trigonal Ba5Nb4O15(0001) covered by TiSi2(010) [Fddd] / r²SCAN+rVV10 with HSE06 band edges (remark: this method failed a lab check: a barrier's change between two metals on one substrate) / electron barrier: 0.467 eV / hole barrier: 3.63 eV
P-3m1 SrZn2As2(0001) on R-3 SbI3(0001) / r²SCAN+rVV10 / work of separation: 0.341 J/m² / shortest distance across: 3.01 Å / interface dipole: 0.699 eV
hexagonal BaTiSi3O9(0001) grown on tetragonal TlInSe2(110) / r²SCAN+rVV10 / work of separation: 0.866 J/m² / shortest distance across: 2.19 Å / interface dipole: 1.75 eV
Fm-3m InTe(100) on R-3m CuGaO2(01-12) / r²SCAN+rVV10 (remark: this method failed a lab check: work of separation) / work of separation: 0.503 J/m²
rhombohedral RbDyS2(10-14)/trigonal BaMg2As2(0001) heterostructure / r²SCAN+rVV10 with HSE06 band edges (remark: 4f levels left out) / valence offset (film less substrate): -1.44 eV / conduction offset (film less substrate): 0.125 eV
P-6m2 InSe(0001) on Fm-3m PoO2(111) / r²SCAN+rVV10 with HSE06 band edges / valence offset (film less substrate): 0.894 eV
P63/mmc BaNiO3(10-10) on I4/mmm Ba2ZrO4(110), fit 2 / r²SCAN+rVV10 / work of separation: 0.740 J/m² / shortest distance across: 2.60 Å / interface dipole: -1.24 eV
Mg3Ga2Se6(10-2) slab [No. 5] / DFT-r2SCAN / surface energy: 0.47 J/m²
rhombohedral Al2O3(01-12) grown on hexagonal ZnO(10-10) / r²SCAN+rVV10 / work of separation: 1.38 J/m² / shortest distance across: 1.86 Å / interface dipole: -0.503 eV
P6/mmm TaB2(0001) on Pna21 ZnSiN2(010) / r²SCAN+rVV10 / shortest distance across: 2.00 Å / interface dipole: 0.891 eV
hexagonal SrAg5(0001) grown on hexagonal Zr(0001) / r²SCAN+rVV10 / work of separation: 2.89 J/m² / shortest distance across: 2.92 Å / contact potential: -0.144 eV
cubic CsF(100) grown on hexagonal WSe2(0001) / r²SCAN+rVV10 / work of separation: 0.249 J/m² / shortest distance across: 3.77 Å / interface dipole: -0.114 eV
R-3m Bi3Se4(0001) on R-3m TlSbTe2(0001) / r²SCAN+rVV10 (remark: this method failed a lab check: work of separation) / work of separation: 0.349 J/m²
cubic Al(110) grown on rhombohedral LaCuO2(11-20), lattice match 3 / r²SCAN+rVV10 / shortest distance across: 1.76 Å / interface dipole: 2.04 eV
dititanium carbide [No. 62] / DFT-r2SCAN / formation energy: -0.73 eV per atom
In0.3125Al0.25Ga0.4375As/ZnTe on InAs0.25P0.75(110) / HSE06 + spin-orbit coupling (remark: this method failed a lab check: barrier for electrons) / electron barrier from the first layer into the second: 1.29 eV